TiVN2 (space group C2/m), +0.75% uniaxial strain along [001] | LAK | theoretical band gap: 0.00 eV
cubic Ag3PO4, +1.6% uniaxial strain along [001] | HSE06 | theoretical band gap: 1.79 eV
NbSn2TiSe8 (space group P3m1), -2% biaxial strain in the (0001) plane | r2SCAN+rVV10 | volume: 23.6 Å³/atom
WTaCSi (space group R3m) | r²SCAN | density of states within about 0.2 eV of the Fermi level: 0.694 states/eV per atom | mean Fermi velocity: 4.373 10⁵ m/s